- monoclinic barium carbonate: GW (G₀W₀@HSE06) computed widest DOS gap near the Fermi level EF 7.078 eV, computed HOMO-LUMO energy gap ΔEHL 7.078 eV
- K₂MgC₂O₆ (space group R3̄m), neutral vacancy on the Mg sublattice (V_Mg), calculated in a cell of 44 atoms: PBEsol0 computed widest DOS gap near the Fermi level EF 6.024 eV, computed HOMO-LUMO energy gap ΔEHL 0.746 eV, total magnetization of the cell 2 Bohr magnetons, maximum local spin moment 0.092 Bohr magnetons
- RbMnCl2Br (space group I4/mcm), neutral Br-on-Mn antisite, 40-atom cell: PBEsol computed widest DOS gap near the Fermi level EF 0.453 eV
- Ba2LaNbO6 (space group C2/m), Ir substituting for Nb, 1 in 4: HSE06 computed widest DOS gap near the Fermi level EF 1.705 eV, computed HOMO-LUMO energy gap ΔEHL 1.705 eV, total magnetization of the cell 2 Bohr magnetons
- BaCu₂O₂ (space group I4₁/amd), substitutional Ag on the Cu site (Ag_Cu), substitution level 1/12: r2SCAN computed widest DOS gap near the Fermi level EF 1.664 eV, computed HOMO-LUMO energy gap ΔEHL 1.664 eV
- GaAl5P2As4 (space group P3m1), neutral Al-on-P antisite (next to 4 Al), 48-atom cell: LDA (remark: doubtful) computed widest DOS gap near the Fermi level EF 0.290 eV
- LiHg2AlSe4 (space group I-4): r2SCAN+D3(BJ)-ATM computed widest DOS gap near the Fermi level EF 1.398 eV, computed HOMO-LUMO energy gap ΔEHL 1.398 eV
- Hg₁₂Zn₆TeS₁₁Se₆ (space group Cm): PBEsol0 computed widest DOS gap near the Fermi level EF 1.182 eV, computed HOMO-LUMO energy gap ΔEHL 1.182 eV